B20 PtAl [P213], +1.5% shear strain between [110] and [001]
functional: SevenNet-0 (machine-learned potential)
energy relative to the unstrained structure: 0.354 meV atom⁻¹
shear stress: 0.510 GPa